DFT results

antipolar orthorhombic (Pbca) Hf0.5Zr0.5O2 with Al on 12.5% of the cation sites and compensating vacancies on 3.12% of the O sites (stress-free, one quasi-random Hf14Zr14Al4O62 cell) was studied in HSE06 on r²SCAN+rVV10 geometries (remark: not checked against measurements), where its calculated band-gap energy (counting any defect levels) equals 5.39 eV.

wurtzite Al0.75Sc0.25N with Ti on 8.33% of the cation sites and C on 8.33% of the anion sites (stress-free, one quasi-random Al32Sc12Ti4C4N44 cell) was studied in r2SCAN (remark: the same calculation in HSE06 missed its lab check), where its calculated band-gap energy (counting any defect levels) equals 2.70 eV.

Within HSE06 on r²SCAN+rVV10 geometries, the nonpolar orthorhombic Pbcn polymorph of HfO2 at an Al cation fraction of 6.25% and a compensating O-vacancy site fraction of 1.56% (lattice-matched to the polar phase's (111) plane under +2% biaxial strain, own minimum-energy orientation, cation disorder from a single Hf30Al2O63 SQS) (remark: not checked against measurements) is found to have a calculated band-gap energy (counting any defect levels) of 5.69 eV.

Within HSE06 on r²SCAN+rVV10 geometries, zinc blende GaN with Zn on 25% of the cation sites and Hf on 25% of the cation sites (stress-free, one quasi-random Ga24Zn12Hf12N48 cell) (remark: this method missed its lab check) is found to have a calculated band-gap energy (counting any defect levels) of 2.39 eV.

the tetragonal (P42/nmc) phase of Hf0.5Zr0.5O2 doped with Zn on 6.25% of cation sites, with 3.12% of the O sites vacant for charge compensation (no applied stress, one SQS realization with cell contents Hf15Zr15Zn2O62) was studied in HSE06 (remark: not checked against measurements), where its calculated band-gap energy (counting any defect levels) equals 5.74 eV.

tetragonal (P42/nmc) Hf0.5Zr0.5O2 with Sc on 6.25% of the cation sites, compensating vacancies on 1.56% of the O sites and uncompensated vacancies on 3.12% of the O sites (stress-free, one quasi-random Hf15Zr15Sc2O61 cell) was studied in PBEsol (remark: not checked against measurements), where its calculated band-gap energy (counting any defect levels) equals 0.90 eV.

Sc-substituted wurtzite GaN (25% cation-site substitution) (film orientation (0001), 0% biaxial strain, Ga36Sc12N48 simulation cell, one quasi-random structure) was studied in HSE06 on r²SCAN+rVV10 geometries (remark: this method missed its lab check), where its calculated band-gap energy (counting any defect levels) equals 3.66 eV.

Within HSE06 on r²SCAN+rVV10 geometries, baddeleyite-type TiO2 with 2 Zr for Ti in 8 formula units (one quasirandom arrangement, vanishing stress tensor, sp. gr. P1) (remark: not checked against measurements; the baddeleyite-type cell's phonons weren't tested) is found to have a calculated band-gap energy of 4.05 eV.

vacancy-compensated Mg-doped Pca2₁ ZrO2, Mg on 3.12% of cation sites and vacancies on 1.56% of O sites (biaxially strained (0%) (111) film, single Zr31MgO63 SQS, coherent polarization reversal by exchange of the polar and nonpolar spacer layers) was studied in HSE06 on r²SCAN+rVV10 geometries, where its calculated band-gap energy (at the transition state) equals 5.37 eV.

Within HSE06 on r²SCAN+rVV10 geometries, germanium-alloyed rutile TiO2 containing 3 Ge in place of Ti per 8 formula units (C2/m, one SQS, σij = 0) (remark: not checked against measurements) is found to have a calculated band-gap energy of 3.35 eV.

Within r2SCAN, tetragonal P42/nmc HfO2 with La and Ta substituting 6.25% and 6.25% of the cations, respectively (no applied stress, one SQS realization with cell contents Hf28La2Ta2O64) (remark: not checked against measurements; the tetragonal cell is distorted, and is tetragonal only on average) is found to have a calculated band-gap energy (counting any defect levels) of 4.35 eV.

Within r²SCAN+rVV10, layered hexagonal (held flat) ZnO with Mg on 33.3% of the cation sites (clamped to the wurtzite phase's (0001) plane at +3% biaxial strain, one quasi-random Zn32Mg16O48 cell) (remark: the same calculation in HSE06 missed its lab check) is found to have a calculated band-gap energy (counting any defect levels) of 2.22 eV.